{"compound": "Ni9Si2Sb", "space_group": "P4/mmm, No. 123", "system": "substitutional Co on the Ni site (Co_Ni) (site 2 of 4), Co doping level: 11.1%", "method": "DFT-r2SCAN", "a-axis length [angstrom]": 3.563, "c lattice constant [angstrom]": 10.48, "mean dopant–neighbour distance over the 12 closest atoms [angstrom]": 2.459, "lattice volume change on a per-atom basis [%]": -0.276}